Computed values

## nitrogen dangling bond with three Ga neighbours plus an added F atom, near the interface of SiO2 grown on the polar faces of Al0.25Ga0.75N, at a depth of 1.1 Å in Al0.25Ga0.75N, measured from interface 2 between its N face (000-1) and SiO2
HSE results
remark: one site in one model; the passivant doesn't stay bonded at the defect; the defect moves or rebonds away from this site
spin-only total magnetic moment of the supercell, charge state -1: 1 μ_B
closest-neighbor bond length of the F atom, to Ga, charge state -1: 1.884 Å
Q(F) from IAO analysis, charge state -1: -0.50 e
Hirshfeld spin on the main spin-bearing atom, N, q = -1: 0.73 μ_B

## aluminium nitride (AlN), vacancy-Y pair (Vac(N)–Y(Al)), charge -2, spin 1/2, about Cs symmetry, nucleus: Al with 3 N at 1.93 to 1.99 Å, 2.84 Å from the atom with the most spin, mean of 2 alike
r²SCAN on HSE06 geometries results
remark: the isotropic part lacks core polarization
²⁷Al Fermi contact coupling A_iso: 309 MHz
²⁷Al anisotropic hyperfine constant b (A∥ = a + 2b): 17.1 MHz

## calcium difluoride (CaF2) [Fm-3m], F vacancy defect (Vac(F)), net spin moment: 0 μB for charge +1, 1 μB for charge 0
HSE results
ΔQ (+1/0): 3.60 amu^½ Å
largest atom displacement on changing charge state, +1/0: 0.24 Å

## [Bi(C2H6NO)(C2H8NO)(H2O)4]³⁺ in aqueous solution, distorted pentagonal bipyramidal, singlet, ligand bound by 1 alcohol O, 1 alcohol OH and 1 amine N, protonated at amine N and coordinated alcohol O; ligand, in any protonation state: ethanolamine
ωB97M-V/SMD//B3LYP-D4 with no outer waters results
WBI(Bi–O_alcohol): 0.60
Bi–ligand Wiberg bond order (amine N donor): 0.44
bond order (Wiberg) between Bi and the ligand alcohol OH: 0.17
minimum bismuth–water Wiberg bond index: 0.14
maximum bismuth–water bond order (Wiberg): 0.24

## zinc-blende SiGe [F-43m], Ag on Si's site, an ordered alloy, charge +1, spin 1, about Cs symmetry, nucleus: Si with 4 Ge at 2.40 Å, 10.05 Å from the atom with the most spin, mean of 2 alike
DD-PBE0 on HSE06 geometries results
remark: the isotropic part lacks core polarization
²⁹Si Fermi contact term: -3.34 MHz
²⁹Si dipolar hyperfine coupling T (A∥ = a_iso + 2T): -1.19 MHz

## gas-phase ion-pair formation e⁻ + V(NMe2)4 → V(NMe2)3⁻ + NMe2⁺ (rearranged) + e⁻
PBE0-D3(BJ)//ωB97X-D3(BJ) results
remark: not checked against measurements
thermodynamic energy threshold E_thr at 0 K: 8.20 eV

## gaseous Zn(CF3)2, name: bis(trifluoromethyl)zinc
G0W0@ωB97X-D3(BJ)//ωB97X-D3(BJ) results
remark: not checked against measurements
binding energy of occupied level 14, counted from the highest, with levels of like energy grouped: 38.0 eV
binding energy of occupied level 15, counted from the highest, with levels of like energy grouped: 40.4 eV

## amorphous mixed oxide of indium, gallium and zinc in the atomic proportions 5:1:3, Zn atom (bonded to 4 O; 3.14 Å from the defect) at an O vacancy holding two H (charge 0; as two H on metals; the missing O was bonded to 2 In, 1 Ga and 1 Zn; nearest metals Zn at 2.1 Å, Ga at 2.1 Å, In at 2.2 Å, In at 2.3 Å and In at 3.4 Å)
r²SCAN results
remark: such values missed their lab check; a learned potential made the glass; the sign means little, as η is near 1
zinc-67 quadrupolar coupling C_Q: -29.2 MHz
quadrupole asymmetry parameter η: 0.93

## one Sb adatom on unpassivated Si(100) with buckled Si–Si dimers in a p(2×2) arrangement
rev-vdW-DF2 results
remark: the same calculation in r2SCAN+rVV10 missed its lab check on barriers; the search for paths was incomplete; the adatom is metastable, as it's lower once it enters or rearranges the surface
minimum activation energy for surface diffusion by hopping: 0.368 eV

## InGaZnO4 (R3m) with Re on 11.1% of the In sites (1.4×10²¹ cm⁻³), crystal with Ga and Zn in separate layers, periodic array of neutral dopants, at the undoped r2SCAN lattice, no spin-orbit coupling
HSE06 on r²SCAN geometries results
remark: this method missed its lab check
EF − EV: 4.199 eV
increase in the optical absorption threshold energy: 1.216 eV
optical m* for n-type carriers: 0.482 m₀
unscreened Drude plasma energy: 1.98 eV

## fluorinated wurtzite ZnO(10-10), with 11.9 F per nm², band of the antisymmetric Zn-O stretch of O bonded to four Zn (8 modes per cell), simulation cell of 1.3 nm²
rev-vdW-DF2 results
remark: such values missed their lab check in r2SCAN+rVV10
intensity-weighted centroid of the harmonic frequencies: 498 cm-1

## ordered Hf0.5Zr0.5O2 [Pc], Cr incorporated on the Hf sublattice (Cr(Hf)), net spin moment: 3 μB for charge -1, 4 μB for charge -2
DD-r²SCAN results
remark: such values missed their lab check
vertical photoluminescence energy for electron capture at charge -1: 0.25 eV
vertical excitation energy from the defect level to the CBM, initial charge state -2: 3.19 eV

## AlH(N(CH3)3)* → AlH* + N(CH3)3* on the Al-terminated NiAl(100) surface
optB88-vdW//rev-vdW-DF2 results
remark: the same calculation in rev-vdW-DF2 missed its lab check; only an estimate, as no saddle converged
intrinsic activation energy of the surface step, from the adsorbed reactant: 0.85 eV

## interstitial hydrogen in amorphous gallium tin oxide (Ga:Sn = 1:1), avg. over sites
r²SCAN results
remark: a learned potential made the glass; not checked against measurements; in r2SCAN it would probably ionise first at some sites
ΔE‡ of the lowest-barrier H hop among metals, defect charge -1: 1.12 eV

## gas-phase dissociative electron attachment e⁻ + LaEt2(NH2) → LaEt2⁻ (rearranged) + NH2
PBE0-D3(BJ)//ωB97X-D3(BJ) results
remark: not checked against measurements
thermodynamic energy threshold E_thr at 0 K: 3.43 eV

## β-phase Si3N4 (0001) surface with areal densities of 6.0 NH2/nm² and 6.0 NH/nm², band of the rock of NH2 bonded to Si (the lower in wavenumber of 2 such; one mode per cell) at the reacting site after the step N-MoF5* + N2H4 → N-MoF4(NHNH2)* + HF (earlier: MoF6 binds at N-H and loses F as HF; one surface proton had also moved), simulation cell of 1.5 nm²
r²SCAN+rVV10 results
remark: not checked against measurements; the product may have lower forms
IR band intensity per simulation cell (electric field along the surface normal): 0.4 km/mol

## indium gallium oxide (amorphous, 2 In per 1 Ga), O atom (bonded to 4 In; 3.47 Å from the defect) at interstitial H (charge -1; as a hydroxyl; nearest metals In at 2.6 Å, In at 2.8 Å, In at 2.8 Å, In at 2.8 Å and Ga at 2.8 Å)
HSE06 on r²SCAN geometries results
remark: such values missed their lab check; a learned potential made the glass; metals trap two of the electrons, and in HSE06 such forms are almost never as stable as charge +1; includes a lasting rearrangement of the glass
¹⁷O C_Q: 3.98 MHz

## Ga-N bond breaking by H2O in the water-solvated GaCl2(H2O)-NHGa(OH)2(H2O) cluster model of GaN, neat H₂O, hydrolytic route, 3 added explicit H₂O
ωB97M-V/SMD//B3LYP-D4 results
remark: this method missed its lab check; includes the metal's uptake of water; the metal may hold too few waters; forms with a further bridge, which can be much lower, were left out
relative Gibbs energy of the pre-reactive complex (25 °C, separated reactants as zero): 4.2 kJ mol⁻¹
Gibbs free energy of activation for Ga–N bond cleavage at 25 °C relative to the separated reactants: 51.8 kJ mol⁻¹
free energy of the product complex with respect to the isolated reactants at 25 °C: -20.9 kJ mol⁻¹

## gallium(III) nitride (GaN), Cd-Al pair (Cd(Ga)–Al(Ga)), charge state 0, total spin 1/2, point group approx. Cs
r²SCAN on HSE06 geometries results
total net spin on aluminum atoms: 0.00 electrons
total net spin on cadmium atoms: 0.04 electrons
total net spin on gallium atoms: -0.03 electrons
total net spin on nitrogen atoms: 0.99 electrons

## thermal ALD of MoSi2 on Mo/Si-terminated tetragonal MoSi2(110) from Mo((CH3)3CN)2(N(CH3)2)2, then SiH4, then H2, doses: 10 Pa for 2 s then 100 Pa for 10 s then 100 Pa for 10 s, with 5 s purges
a mean-field microkinetic model on r²SCAN+rVV10//rev-vdW-DF2 (worse than guessing on published processes) results
remark: this model missed its lab check; growth from the precursor alone may be false; the model has no sink for the precursor's carbon, so any that stays limits growth; saturation is unsure, as dense layers rebuild the surface; no growth of MoSi2, with solid Si3N4 favoured; that may be false, as this functional puts deposition too far uphill
net Mo gain per ALD cycle at a substrate temperature of 400 °C: 0.0062 atoms/nm²
net Si gain per ALD cycle at a substrate temperature of 400 °C: 0.013 atoms/nm²

## indium gallium oxide (amorphous, 1 In per 2 Ga), O atom (bonded to 3 Ga; 2.77 Å from the defect) at an O vacancy (charge 0; the missing O was bonded to 3 Ga; nearest metals Ga at 1.4 Å, Ga at 1.6 Å, Ga at 2.3 Å, In at 3.2 Å and In at 3.7 Å)
LAK on r²SCAN geometries results
remark: such values missed their lab check; a learned potential made the glass; includes a lasting rearrangement of the glass
¹⁷O C_Q: 5.99 MHz

## α-quartz germanium oxide, Si-Al pair (Si(Ge)–Al(Ge)), charge +1, spin 1, about C1 symmetry, nucleus: Al with 4 O at 1.68 to 1.84 Å, part of the defect, 1.84 Å from the atom with the most spin
DD-PBE0 on HSE06 geometries results
²⁷Al quadrupolar coupling constant: -18.8 MHz
∫(ρ↑ − ρ↓) dV over the atom's Voronoi cell: -0.016 electrons

## 2H-molybdenum(IV) telluride [P63/mmc], Ge incorporated on the Mo sublattice (Ge(Mo))
DD-RSH-CAM results
max. stable charge state q: 1 e

## germanium (Ge), Si-S pair (Si(Ge)–S(Ge)), at the measured lattice, charge +1, spin 1/2, about Cs symmetry, nucleus: Ge with 4 Ge at 2.44 to 2.45 Å, 3.92 Å from the atom with the most spin
HSE results
remark: the isotropic part lacks core polarization
⁷³Ge isotropic HF parameter a: -18.6 MHz
b(⁷³Ge) (hyperfine tensor with A∥ = a + 2b): -1.62 MHz

## SiO2 on 4H-SiC(1-100), C atom (bonded to 1 C at 1.56 Å and 3 Si at 1.90 to 1.95 Å; bonded to the added C; 1.1 Å into the 4H-SiC from the interface) at interstitial C (charge -1; spin moment 1 μB; 0.9 Å into the 4H-SiC from the interface) in a stack
PBEsol ΔSCF on HSE06 geometries results
remark: atoms' shifts narrowly missed their lab check; one small model of the interface; includes a wider rearrangement of the stack; atoms move off their sites
initial-state C 1s CLS vs. the mean line of the defect-free 4H-SiC interior: 0.26 eV
screening contribution to the C 1s binding-energy shift, referenced to the average peak position inside the 4H-SiC without the defect: 0.03 eV

## molybdenum hemicarbide (Mo2C) [Pbcn], Au incorporated on the C sublattice (Au(C)), chemical potentials bounded by the elemental phases or spontaneous vacancy formation, competing compounds not considered
r²SCAN results
remark: not checked against measurements
Au impurity formation energy in the Mo-rich limit, referenced to bulk Au: 6.26 eV
Au impurity formation energy in the C-rich limit, referenced to bulk Au: 6.77 eV

## monoclinic HfO2 [P21/c], Cd on Hf's site, charge -1, spin 1/2, about C1 symmetry, nucleus: Hf with 7 O at 1.98 to 2.31 Å, 4.69 Å from the atom with the most spin
HSE results
remark: this charge is never the stable one; the isotropic part lacks core polarization
¹⁷⁷Hf A-tensor eigenvalue of smallest magnitude: 7.08 MHz
intermediate-magnitude principal value of the ¹⁷⁷Hf hyperfine tensor: 7.17 MHz
largest-magnitude principal value of the ¹⁷⁷Hf hyperfine tensor: 10.7 MHz

## SiBrI3_ad → SiI3_ad + Br_ad on TiSi2(021) (C49 phase, Si termination, axes b > c > a)
harmonic transition-state theory on optB88-vdW//rev-vdW-DF2 results
remark: the same calculation in rev-vdW-DF2 missed its lab check on barriers; the surface itself rearranges; an adsorbate has partly split; a lower path, on which other bonds change too, may exist; further bonds break past the saddle
log10 kb (s⁻¹ per site, unit coverages) at 300 °C: -5.0

## tungsten on the Ru sublattice at the Σ3 (111)[1-10] symmetric tilt grain boundary in RuAl with the CsCl structure, number of solute atoms per unit GB area = 3.24 nm⁻²
LAK + Landauer transport results
remark: the same calculation in r2SCAN missed its lab check on pure metals' clean boundaries; may not be converged
segregation-induced change in GB specific resistance: 0.79 fΩ m²
RA: 2.32 fΩ m²
⟨R⟩, average electron reflection probability: 76.3 %
conductance per area from the Landauer formula: 0.3286 ×10¹⁵ S/m²

## the aqueous half-reaction [WO2F(OH)2(H2O)]⁻ + e⁻ ⇌ [WOF(OH)4]²⁻
r²SCAN-D4/SMD//B3LYP-D4 with 12 explicit outer waters results
remark: the method's mean absolute error on like measurements is 0.30 V
standard reduction potential vs. SHE: -1.36 V

## thermal ALD of CoAl on Al/Co-terminated CoAl(110) from Co(Me-amd)2, then Al(CH3CH(CH2)CH3)3, doses: 10 Pa for 2 s then 100 Pa for 10 s, with 5 s purges, Me-amd: N,N'-dimethylacetamidinate
a mean-field microkinetic model on RPBE//rev-vdW-DF2 (worse than guessing on published processes) results
remark: this model missed its lab check; the model has no sink for the precursor's carbon, so any that stays limits growth; no growth of CoAl, with solid C favoured; that may be false, as this functional puts deposition too far uphill
net Al gain per ALD cycle at a substrate temperature of 200 °C: 0.00 atoms/nm²
net Co gain per ALD cycle at a substrate temperature of 200 °C: 0.00 atoms/nm²
net Al gain per ALD cycle at a substrate temperature of 400 °C: 0.00 atoms/nm²
net Co gain per ALD cycle at a substrate temperature of 400 °C: 0.00 atoms/nm²

## Si2CN4 [Aea2], W on C's site, with chemical potentials relative to the elements of -1.76 eV for W and 0 eV for C
r²SCAN with HSE06 band edges results
remark: the host itself is unstable; the chemical potentials are unsure; not converged with the cell's size; an unsure finite-size correction; not checked against measurements
formation energy in the -3 charge state with the Fermi level at the valence band maximum: 16.91 eV
formation energy in the -4 charge state with the Fermi level at the valence band maximum: 22.48 eV